non-crystalline InGaZnO₄, Ga atom (bonded to 5 O at 1.85 to 2.05 Å), sample 7, generated by quenching, no defect introduced / LAK on r²SCAN geometries (remark: such values missed their lab check; a learned potential made the glass) / NQCC C_Q for Ga-71: 16.4 MHz